First-principles data

According to rev-vdW-DF2, the band of the Si-O stretch of OH bonded to Si (mixed with the motion of the slab's own bonds; bend of OH bonded to Si; the higher in wavenumber of 2 such; 4 modes per cell) at the reacting site after the step Zn-O-H* + HfCl4 → Zn-O-HfCl3* + HCl (earlier: ZnMe2 binds at O-H and loses Me as CH4, then H2O replaces the grafted group's Me with OH, releasing CH4) on alpha-cristobalite SiO₂ (101) surface carrying 4.9 × 10¹⁴ single silanols/cm² (cell area 1.6 nm²) (remark: the product may have lower forms) has an avg. bond length (stretching bonds) of 1.639 Å.